DFT results

optB88-vdW//r²SCAN+rVV10 run on Cl-covered m-HfO₂(-111) (terminal: 2.3 nm⁻², bridging: 6.9 nm⁻²), reaction Cl* + Hf(MeCp)2Me(OMe) → OMe* + Hf(MeCp)2MeCl (Hf(MeCp)2Me(OMe) = methoxo(methyl)bis(methylcyclopentadienyl)hafnium), 1.31 nm² cell (remark: r2SCAN+rVV10 missed its lab check on barriers; includes the strain of a crowded layer) finished: surface reaction barrier starting from the adsorbed state = 1.76 eV, TS energy relative to separated reactants = 0.81 eV
r²SCAN+rVV10 run on amorphous WO3 with 4.1 OH per nm² (a model of tungsten's native oxide), carrying the product of O-H* + Ru(C6H6)(chd) → O-Ru(C6H6)(chd·H)*, reaction Ru(C6H6)(chd·H)* + H2 → RuH(C6H6)* + chd·H2, 1.46 nm² cell (remark: not checked against measurements; a lower path may exist; one patch of a glass that a learned potential made) finished: surface reaction barrier starting from the adsorbed state = 0.62 eV, TS energy relative to separated reactants = 0.54 eV
optB88-vdW//r²SCAN+rVV10 run on amorphous Ta₂O₅ with an OH density of 4.7 nm⁻² and an adsorbed O-Mo(C₆H₆)(C₆H₆·H)* left by O-H* + Mo(C₆H₆)₂, reaction Mo(C6H6)(C6H6·H)* + H2 → MoH(C6H6)(C6H6·H)* + H* (with that H on an atom that held the fragment), 1.27 nm² cell (remark: not checked against measurements; a lower path may exist; one patch of a glass that a learned potential made; the slab has a lower form) finished: surface reaction barrier starting from the adsorbed state = 1.24 eV, TS energy relative to separated reactants = 1.14 eV
rev-vdW-DF2//r²SCAN+rVV10 run on pristine cubic TaN(100), distorted, reaction aniline → NHPh* + H* (by N-H scission, on the surface's metal atoms), 1.54 nm² cell (remark: r2SCAN+rVV10 missed its lab check on barriers; a structure isn't fully relaxed; its electronic state is in doubt; the ideal slab's distortion is peculiar to this cell) finished: surface reaction barrier starting from the adsorbed state = 1.48 eV, TS energy relative to separated reactants = -0.64 eV
RPBE//r²SCAN+rVV10 run on bare Mo(110), reaction C12H28NSi* → CH2* + C11H26NSi* at a full inhibitor layer of (dimethylamino)dimethyl(octyl)silane (bound by SiMe2(nOct)(NMe2) → SiC12H28N* + ½ H2; 2.6 per nm²), 1.54 nm² cell (remark: r2SCAN+rVV10 missed its lab check on layers' densities and losses; an unconfirmed saddle) finished: reaction barrier = 1.01 eV
RPBE//r²SCAN+rVV10 run on clean W(110), reaction C4H9S* → C4H8 + SH* at a full inhibitor layer of butanethiol (bound by BuSH → C4H9S* + ½ H2; 6.1 per nm²), 1.48 nm² cell (remark: r2SCAN+rVV10 missed its lab check on layers' densities and losses) finished: reaction barrier = 1.94 eV, largest local barrier along the path, from an on-path minimum = 1.73 eV, reaction energy to the adsorbed products = 1.60 eV, ΔE_rxn (separated products) = 0.41 eV, desorption energy of the gaseous by-product = -1.19 eV
r²SCAN+rVV10 run on (101) surface of α-cristobalite SiO₂ with an areal chlorine density of 4.9 nm⁻², reaction RuCp2 → Ru(C5H5)* + C5H5* (opening one of the surface's Si-O bonds; RuCp2 = bis(cyclopentadienyl)ruthenium), 1.63 nm² cell (remark: this method missed its lab check on barriers; other bonds change too) finished: surface reaction barrier starting from the adsorbed state = 5.89 eV, TS energy relative to separated reactants = 5.39 eV
ωB97M-V//r²SCAN+rVV10 run on hydroxylated monoclinic ZrO₂ (-111) surface with a bridging OH density of 4.5 nm⁻², reaction MoO2(acac)2 → MoO2(acac)* + acac* (MoO2(acac)2 = bis(acetylacetonato)dioxomolybdenum), 1.33 nm² cell (remark: r2SCAN+rVV10 missed its lab check on barriers; a lower path may exist; includes a rearrangement of the surface; the saddle may be that of another motion) finished: surface reaction barrier starting from the adsorbed state = 0.95 eV
RPBE//r²SCAN+rVV10 run on clean Cu(111), reaction C2H5S* → C2H4 + SH* at a full inhibitor layer of ethanethiol (bound by EtSH → C2H5S* + ½ H2; 6.1 per nm²), 1.48 nm² cell (remark: r2SCAN+rVV10 missed its lab check on layers' densities and losses; a lower path may exist) finished: reaction barrier = 1.72 eV
HSE06-D3(BJ)//r²SCAN+rVV10 run on Cu2O(100) with 5.6 bridging OH per nm² (a model of copper's native oxide), carrying the product of O-H* + Mo(MeCp)(CO)2(NO) → O-Mo(CO)2(NO)* + MeCpH, reaction Mo(CO)2(NO)* + H2 → MoH(CO)2(NO)* + H* (with that H on an atom that held the fragment), 1.43 nm² cell (remark: not checked against measurements) finished: surface reaction barrier starting from the adsorbed state = 0.93 eV, TS energy relative to separated reactants = 0.75 eV, final-state energy with products adsorbed, relative to reactants at infinite separation = -0.32 eV
optB88-vdW//r²SCAN+rVV10 run on AlN(0001), with NH2 on three in four of the top Al atoms and NH3 on the rest, carrying the product of N-H* + MoOF4 → N-MoOF3* + HF, reaction MoOF3* + H2 → MoHF3(OH)*, 1.00 nm² cell (remark: not checked against measurements; the adsorbed and transition states count from slightly different forms of the surface; the polar slab has an unscreened field; the precursor's own reaction is doubtful; the reference surface relaxed to a lower form) finished: surface reaction barrier starting from the adsorbed state = 1.85 eV
r²SCAN+rVV10 run on (0001) facet of wurtzite-type ZnO bearing 5.6 bridging hydroxyl (OH) groups per square nanometer, reaction [C6H5N]H* + MoCl5 → [C6H5N]MoCl4* + HCl at a full inhibitor layer of aniline (bound by aniline + OH* → C6H6N* + H2O; 4.9 per nm²), 1.44 nm² cell (remark: not checked against measurements; from a constrained structure, not a true saddle; the adsorbed precursor is ionized, so this holds only at about one per cell; the polar slab has an unscreened field) finished: surface reaction barrier starting from the adsorbed state = 4.16 eV
optB88-vdW//r²SCAN+rVV10 run on NH₂/OH/NH-terminated amorphous Si₂N₂O (1.7, 3.4 and 3.4 groups/nm², respectively), reaction O-H* + Ru(dmbd)(CO)3 → O-Ru(CO)3(dmbd·H)* (Ru(dmbd)(CO)3 = tricarbonyl(2,3-dimethylbutadiene)ruthenium), 1.18 nm² cell (remark: r2SCAN+rVV10 missed its lab check on barriers; its edge-sharing tetrahedra may be unusually reactive; one patch of a glass that a learned potential made; the slab has a lower form) finished: surface reaction barrier starting from the adsorbed state = 2.08 eV, TS energy relative to separated reactants = 1.10 eV
HSE06-D3(BJ)//r²SCAN+rVV10 run on amorphous Si3N4 with 4.3 NH2 and 4.3 NH per nm², carrying the product of N-H* + MoCp2H2 → N-MoH2(C5H5)* + CpH, reaction MoH2(C5H5)* + H2 → MoH3* + CpH, 1.16 nm² cell (remark: not checked against measurements; a lower path may exist; includes a rearrangement of the surface; its edge-sharing tetrahedra may be unusually reactive; one patch of a glass that a learned potential made; the slab has a lower form) finished: surface reaction barrier starting from the adsorbed state = 0.70 eV
HSE06-D3(BJ)//r²SCAN+rVV10 run on amorphous InGaZnO₄ surface with an OH density of 6.9 nm⁻², reaction MoOCl4 → MoOCl3* + Cl*, 1.16 nm² cell (remark: r2SCAN+rVV10 missed its lab check on barriers; a higher saddle may lie on the way; includes a rearrangement of the surface; one patch of a glass that a learned potential made; other bonds change too; the adsorbed molecule has a nearly broken bond; the slab has a lower form) finished: surface reaction barrier starting from the adsorbed state = 0.47 eV
rev-vdW-DF2//r²SCAN+rVV10 run on disordered RuO₂ layer on Ru(0001), with 3.8 OH per nm² (a model of ruthenium's native oxide), reaction Ru(chd)(CO)3 → RuC9H8O3* (in which its C bonds to the surface's O; Ru(chd)(CO)3 = tricarbonyl(1,3-cyclohexadiene)ruthenium), 1.57 nm² cell (remark: r2SCAN+rVV10 missed its lab check on barriers; a lower, reacted state exists; its electronic state is in doubt; one patch of a glass that a learned potential made) finished: surface reaction barrier starting from the adsorbed state = 0.31 eV